DFT results

1. single Ti adatom on Cu(100) with both in-plane lattice constants reduced by 1.5%: transition-state theory on PBEsol with r²SCAN+rVV10's prefactor (remark: not checked against measurements) rate per path of hopping in the easiest direction (25 °C) 4000 s⁻¹, rate per path of hopping in the easiest direction (100 °C) 250000 s⁻¹, rate per path of hopping in the easiest direction (250 °C) 2.8e+07 s⁻¹, rate per path of hopping in the easiest direction (400 °C) 3.8e+08 s⁻¹
2. Si adatom on Al(110): transition-state theory on r²SCAN+rVV10 (remark: this method missed its lab check on barriers) rate per path of hopping in the easiest direction (25 °C) 0.073 s⁻¹, rate per path of hopping in the easiest direction (100 °C) 43 s⁻¹, rate per path of hopping in the easiest direction (250 °C) 60000 s⁻¹, rate per path of hopping in the easiest direction (400 °C) 3.4e+06 s⁻¹